DFT results

oxygen vacancy near the a-SiO₂/a-InGaZnO₄ interface (model 2), 0.4 Å into the a-SiO₂ from interface 1 by HISS (remark: one site in one model; shallow levels aren't counted; includes a wider rearrangement of the stack) => most stable defect charge state with the Fermi energy at the amorphous InGaZnO₄ valence-band edge 2 e, charge state of lowest formation energy at the conduction band minimum of amorphous InGaZnO₄ 0.00 e
V_O with 2 added H near the a-Al₂O₃/a-InGaZnO₄ interface, 5.1 Å into the a-Al₂O₃ from interface 2 by TASK (remark: one site in one model; shallow levels aren't counted; the passivant doesn't stay bonded at the defect; includes a wider rearrangement of the stack) => most stable defect charge state with the Fermi energy at the amorphous InGaZnO₄ valence-band edge 4 e, charge state of lowest formation energy at the conduction band minimum of amorphous InGaZnO₄ 2 e